Computed values

r²SCANh run on wurtsalt ZnZrN2 finished: magnetization M = 0.00 μ_B/atom
r²SCAN+rVV10 run on tetragonal Li2CaYPd2PbBi (space group P-4m2, tetragonal) finished: magnetization M = 0.00 μ_B/atom
r²SCAN run on hexagonal LuMoC2 (space group P6_3/mmc, hexagonal) finished: magnetization M = 0.00 μ_B/atom
r²SCANh run on orthorhombic TaON (space group Pca2_1, orthorhombic) finished: magnetization M = 0.00 μ_B/atom
r²SCAN run on cubic TlTe (space group Fm-3m, cubic) finished: magnetization M = 0.00 μ_B/atom
HSE06 run on Aurivillius-phase CaBi4Ti4O15 (space group Cmc2_1, orthorhombic) finished: magnetization M = 0.00 μ_B/atom
r²SCAN run on Ca4Nd2Pb2CO (space group P4/mmm) (remark: 4f moments left out) finished: magnetization M = 0.00 μ_B/atom
r²SCAN+rVV10 run on orthorhombic K2Cu3Se3 (space group Cmcm, orthorhombic) finished: magnetization M = 0.00 μ_B/atom
r²SCAN run on hexagonal Sc7B10S2 (space group P-6m2, hexagonal) finished: magnetization M = 0.00 μ_B/atom
r²SCAN run on LaPr4Ga (space group P4/mmm) (remark: 4f moments left out) finished: magnetization M = 0.00 μ_B/atom
r²SCAN+rVV10 run on trigonal RbK2Bi2InS6 (space group P-3m1, trigonal) finished: magnetization M = 0.00 μ_B/atom
PBEsol run on cubic PaAu2Sn (space group Fm-3m, cubic) finished: magnetization M = 0.00 μ_B/atom